A disordered solid solution of Pd₀.₅Ir₀.₅F₄ in Fdd2, #43 was studied in r2SCAN meta-GGA, where its energy of formation equals -1.48 eV per atom.
Within r2SCAN meta-GGA, a disordered solid solution of Ir₀.₂₅₄Ag₀.₇₄₆ in Fm3̄m, #225 is found to have an energy of formation of 0.26 eV per atom.